rutile SnO2, +2% uniaxial strain along [100], other dimensions held
functional: PBE+D3
me*: 0.16 m₀
observed: unstrained SnO2 (P42/mnm): electron mass 0.3 m_e (density-of-states)

InScAl2O6 (I-42m, No. 121)
functional: PBE
me*: 0.54 m₀

SnSiC2 (P3m1)
functional: PBE
me*: 0.33 m₀

BaSrHfZrO6 (P2/m, No. 10)
functional: LDA
remark: doubtful: the result may have an error that comes from the set-up or the analysis
me*: 0.49 m₀